Compound, Symmetry, System, Functional, Remark, Surface formation energy [J/m²]
GaAlN2, Pmn21, "(100) surface, 4.7 Å film", PET-MAD-S 1.6 (machine-learned potential), -, 2.27
PtNiGeSi (100), P2_1, 9.7 Å thick film, AM05, doubtful: it includes the strain energy of another functional's geometry, 0.95